{"compound": "Nb6WZn intermetallic", "space_group": "I4/mmm", "system": "neutral tungsten-on-zinc antisite defect, relative to the pure elements, supercell of 32 atoms", "method": "r2SCAN meta-GGA", "energy of formation [eV]": -0.64}